Calculated properties

## HgLi₂SiS₂Se₂ (Fmm2)
PET-MAD-S 1.6+D3(BJ) (machine-learned potential) results
K0: 42 GPa

## Zr₃WSi₃Ge (Pm)
PBEsol results
K0: 163 GPa

## ZnMg₃Cd₂Se₆ (P1)
PBEsol results
K0: 51 GPa

## Al₁₀AgCu (C2/m)
MACE-MPA-0 (machine-learned potential) results
K0: 87 GPa

## W₅Nb₃ (C2)
SevenNet-l3i5 (machine-learned potential) results
K0: 253 GPa

## GaInB₂As₄ (Amm2)
PET-MAD-S 1.6 (machine-learned potential) results
K0: 86 GPa

## HgCdBeSe₃ (P3m1)
PET-OMat-S (machine-learned potential) results
K0: 49 GPa

## SnHgPbMgTe₄ (P2/m)
PET-MAD-S 1.6 (machine-learned potential) results
K0: 43 GPa